{"formula": "ScNi2Si2", "sg": "I4/mmm", "case": "r2SCAN structure", "xc": "DFT-r2SCAN", "ρ₀λ product along a (constant mean free path approximation) [×10⁻¹⁶ Ω m²]": 11.4, "product of bulk resistivity and electron mean free path for current along c, with constant mean free path [×10⁻¹⁶ Ω m²]": 6.54, "ρλ product (constant mean free path, from the direction-averaged conductivity) [×10⁻¹⁶ Ω m²]": 9.13}
{"formula": "a-HfO2 surface, no adsorbates", "case": "etch step *OH + *OH → *O + H2O(g) (H2O forming from OH and a neighbouring OH; once the site has reacted with 2 HCl), 1.19 nm² supercell", "xc": "HSE06-D3(BJ)//r2SCAN+rVV10", "remark": "not checked against measurements; one patch of a glass that a learned potential made; the initial surface may have a lower form", "reaction barrier [eV]": 1.22, "backward barrier from the adsorbed product state [eV]": 0.29}
{"formula": "one added water molecule (whole or as two hydroxyls) in amorphous InGaZnO4 of low density (5.53 g/cm³)", "case": "mean over sites beside voids, Fermi level at the conduction band minimum, against water vapour", "xc": "DD-PBE0", "remark": "a learned potential made the glass; not checked against measurements, and a related check on crystals missed; without dispersion", "formation energy (charge 0, as two hydroxyls) [eV]": -1.12, "formation energy (charge 0, as a whole molecule) [eV]": -0.73}
{"formula": "alpha-quartz SiO2", "case": "complex of carbon incorporated on the oxygen sublattice and the fluorine interstitial, charge -1, atom: Si with 3 O at 1.64 to 1.66 Å and 1 C at 1.74 Å, 1.7 Å from the defect", "xc": "HSE06 ΔSCF on r2SCAN geometries", "remark": "such values missed their lab check; the frozen core may make Si's shifts 10 to 20% too large", "Si 2p core-level shift relative to the perfect crystal [eV]": -2.47}
{"formula": "relaxed-Si0.5Ge0.5(001)/SiO2 heterostructure", "case": "Ge dangling bond (backed by two Si and one Ge) (charge +1; 1.7 Å into the Si0.5Ge0.5 from the interface; nearest its centre are Ge at 0.0 Å, Si at 2.4 Å and Ge at 2.4 Å) in a stack", "xc": "PBEsol on HSE06 geometries", "remark": "atoms' shifts narrowly missed their lab check; one small model of the interface; the alloy is an ordered stand-in", "defect-induced initial-state Ge 2p CLS of a single atom at 3.9 Å from the centre of the defect [eV]": 0.31, "defect-induced chemical shift of the silicon 2p binding energy (initial state, one atom, lower-valued of 2 environments at 4.0 Å from the defect centre) [eV]": 0.30, "initial-state ΔBE(Si 2p) due to the defect (single atom, higher ΔBE of 2 site types 4.0 Å from defect center) [eV]": 0.40, "defect-induced initial-state O 1s CLS of a single atom at 4.0 Å from the centre of the defect [eV]": 0.21}
{"formula": "rearranged form of fluorinated rutile TiO2(110), with terminal F and bridging F, after replacing 5.2 O per nm² by 2 F each", "case": "1.15 nm² supercell", "xc": "RPBE//r2SCAN+rVV10", "remark": "a rebuilt layer, which a real surface needn't reach; sensitive to the slab's thickness", "shift of the vacuum level from the unmodified surface, relative to the potential deep in the slab [eV]": 0.40}
{"formula": "interstitial H in amorphous Ga-Zn oxide (Ga:Zn = 1:5)", "xc": "HSE06 (relaxed in HSE06) + transition-state theory with r2SCAN prefactors", "remark": "a learned potential made the glass; the activation energy is too high, to judge by measurements", "sample-to-sample σ of the diffusion activation energy Ea(D), charge +1, temperature range 100–400 °C [eV]": 0.18}
{"formula": "clean Mo(110) surface", "case": "reaction [C6H5N]H* + MoO2Br2 → [C6H5N]MoO2Br* + HBr at a full inhibitor layer of aniline (bound by aniline → C6H6N* + ½ H2; 2.6 per nm²), lateral cell area 1.54 nm², under 10 Pa of gas", "xc": "transition-state theory on optB88-vdW//r2SCAN+rVV10", "remark": "not checked against measurements; with estimated vibrations", "Arrhenius activation energy for reaction from the adsorbed state (400 °C) [eV]": 1.43, "log10 of the first-order rate constant for reaction of the adsorbed species, in s⁻¹, at 400 °C": 2.5, "log10 of the reverse rate constant in s⁻¹ at 400 °C": 7.1, "log10(k_des/s⁻¹) of the gaseous product at 400 °C": 13.1, "log10 of the fraction of impinging molecules that react at 400 °C": -8.8}